Calculated properties

rhombohedral MgBe₄SSe₄ (space group R3m, no. 160) (+3% (101̄0) biaxial strain, out-of-plane dimension fixed) was studied in EV93, where its orientationally averaged effective hole mass (harmonic average) equals 0.670 m₀.

Within mTASK, tetragonal MgC₂ (space group P4₂/mnm, no. 136) (remark: doubtful) is found to have an orientationally averaged effective hole mass (harmonic average) of 1.350 m₀.

tetragonal CSe₂ (space group P4₂/mnm, no. 136) (at 2 GPa) was studied in r2SCAN+D4 (remark: doubtful), where its orientationally averaged effective hole mass (harmonic average) equals 0.609 m₀.

Within DFT-LDA, cubic Na₃TeF (space group Pm3̄m, no. 221) (+1% biaxial strain parallel to (001)) is found to have an orientationally averaged effective hole mass (harmonic average) of 0.726 m₀, an E_strain of 0.985 meV per atom and a mean in-plane stress σ_∥ (positive = tensile) of 0.810 GPa.

tetragonal CsKVF₂Br₄ (space group I4̄m2, no. 119) (in the CsRbVF₂Br₄ lattice) was studied in DFT (r2SCAN), where its orientationally averaged effective hole mass (harmonic average) equals 4.147 m₀ and its maximum local spin moment equals 0.984 μB.

TlNa2Bi (space group Pmmn) was studied in DFT (r2SCAN) (remark: doubtful: the k-points may have missed a band edge, or a crossing of bands), where its orientationally averaged effective hole mass (harmonic average) equals 0.216 m₀.

monoclinic Ag₂Sc₂Te₃Se (space group Pc, no. 7) was studied in v2-sregTM, where its orientationally averaged effective hole mass (harmonic average) equals 1.246 m₀.

Within r2SCAN+D4, tetragonal Fr₂AsOF₅ (space group I4mm, no. 107) (remark: doubtful) is found to have an orientationally averaged effective hole mass (harmonic average) of 2.669 m₀.

tetragonal CsNaPo (space group P4/nmm, no. 129) was studied in DFT (PBEsol), where its orientationally averaged effective hole mass (harmonic average) equals 0.723 m₀, its Hill shear modulus equals 7.04 GPa, its Young's modulus (Voigt–Reuss–Hill average) equals 18.23 GPa, its elastic stiffness coefficient c11 equals 26.40 GPa and its elastic stiffness coefficient c12 equals 6.20 GPa.

PbAu2GeO4 (space group I222) was studied in DFT (r2SCAN), where its orientationally averaged effective hole mass (harmonic average) equals 0.635 m₀.

Within DFT (r2SCAN), orthorhombic LiAlZr₂O₆ (space group Pmm2, no. 25) (remark: doubtful) is found to have an orientationally averaged effective hole mass (harmonic average) of 1.811 m₀.

Within DFT (PBEsol), rhombohedral Ga₄C₃ (space group R3̄m, no. 166) (remark: doubtful: the gap is so narrow that the bands may be inverted) is found to have an orientationally averaged effective hole mass (harmonic average) of 0.365 m₀.

monoclinic H₃PO₄ (space group Cm, no. 8) (at 4 GPa) was studied in r2SCAN+D4, where its orientationally averaged effective hole mass (harmonic average) equals 2.463 m₀.

Within rev-vdW-DF2, monoclinic C₂H₆Hg (space group P2₁/c, no. 14) (at 2 GPa) is found to have an orientationally averaged effective hole mass (harmonic average) of 1.602 m₀.

monoclinic In₂Se₅ (space group Cc, no. 9) was studied in DFT-LDA, where its orientationally averaged effective hole mass (harmonic average) equals 1.348 m₀.

Within DFT (r2SCAN), orthorhombic MgCdHgS₃ (space group C222₁, no. 20) is found to have an orientationally averaged effective hole mass (harmonic average) of 0.443 m₀ and an energy relative to the ordered Imm2 structure of -0.414 meV per atom.

Within mBJ, Pb3Mg2S5 (space group C2/m) is found to have an orientationally averaged effective hole mass (harmonic average) of 0.321 m₀.

Within rev-vdW-DF2, monoclinic ZrTeSe₄ (space group C2/m, no. 12) (-3% biaxial strain parallel to (100)) is found to have an orientationally averaged effective hole mass (harmonic average) of 0.149 m₀, an E_strain of 17.52 meV per atom and a mean in-plane stress σ_∥ (positive = tensile) of -3.632 GPa.

Within DFT (PBEsol), trigonal PbZn₇O₈ (space group P3m1, no. 156) (+4.5% (0001) biaxial strain, out-of-plane dimension fixed) is found to have an orientationally averaged effective hole mass (harmonic average) of 1.956 m₀, an E_strain of 39.22 meV per atom and a mean in-plane stress σ_∥ (positive = tensile) of 10.17 GPa.

CaGa4O7 (space group C2/c) (+1% uniaxial strain along [010]) was studied in EV93 (remark: doubtful), where its orientationally averaged effective hole mass (harmonic average) equals 1.974 m₀.

Within rev-vdW-DF2, triclinic PdS₂Br₆ (space group P1̄, no. 2) (remark: doubtful) is found to have an orientationally averaged effective hole mass (harmonic average) of 1.290 m₀.

Within PBEsol+D3, monoclinic Cd₃Mg₃S₄Se₂ (space group C2/m, no. 12) is found to have an orientationally averaged effective hole mass (harmonic average) of 0.616 m₀.

Within rVV10, 1T-PtS₂ (space group P3̄m1, no. 164) (strained +2.25% in shear between [112̄0] and [0001]) is found to have an orientationally averaged effective hole mass (harmonic average) of 0.712 m₀, an E_strain of 0.835 meV per atom and a τ of 0.622 GPa.

Within TASK, cubic SiCl₄ (space group I4̄3m, no. 217) (at 1 GPa) is found to have an orientationally averaged effective hole mass (harmonic average) of 2.057 m₀ and an optical transition energy (median) of 12.75 eV.

pyrite-type MgTe2 (space group Pa-3) was studied in PBEsol+SOC (remark: doubtful), where its orientationally averaged effective hole mass (harmonic average) equals 0.501 m₀.

Ba2CdN2 (space group I4/mmm) was studied in GLLB-SC (remark: doubtful), where its orientationally averaged effective hole mass (harmonic average) equals 0.901 m₀.

Mg2Pb5S5Se2 (space group Cm) was studied in DFT (r2SCAN), where its orientationally averaged effective hole mass (harmonic average) equals 0.280 m₀ and its optical transition energy (median) equals 3.748 eV.

triclinic NaMnPO₅ (space group P1̄, no. 2) (strained +3% in shear between [001] and [010]) was studied in DFT (PBEsol) (remark: doubtful), where its orientationally averaged effective hole mass (harmonic average) equals 1.322 m₀.

monoclinic Cs₂RbKCd₄P₄ (space group C2/m, no. 12) (+1% biaxial strain parallel to (010)) was studied in DFT (PBEsol) (remark: doubtful: the gap is so narrow that the bands may be inverted), where its orientationally averaged effective hole mass (harmonic average) equals 0.065 m₀.

Within mTASK, tetragonal Pb₄SnSe₂Te₃ (space group I4mm, no. 107) is found to have an orientationally averaged effective hole mass (harmonic average) of 0.147 m₀.

Within LAK, rhombohedral YAl₃O₆ (space group R3̄, no. 148) is found to have an orientationally averaged effective hole mass (harmonic average) of 1.419 m₀.

rhombohedral Sr₂BiI (space group R3̄m, no. 166) was studied in DFT (PBEsol), where its orientationally averaged effective hole mass (harmonic average) equals 0.333 m₀, its Hill shear modulus equals 13.38 GPa, its Young's modulus (Voigt–Reuss–Hill average) equals 33.59 GPa, its elastic stiffness coefficient c11 equals 44.90 GPa and its elastic stiffness coefficient c12 equals 15.02 GPa.